formula & system & functional & remark & E(+/0) - E$_{VBM}$ [eV] & E$_{CBM}$ - E(+/0) [eV] \\
\hline
diamond (C) & Os$_{\mathrm{C}}$ center, total magnetic moment 1 μB for q = +1 and 0 μB for q = 0 & r2SCAN & one charge would lose its carrier to a band; this method missed its lab check & -0.02 & 4.38 \\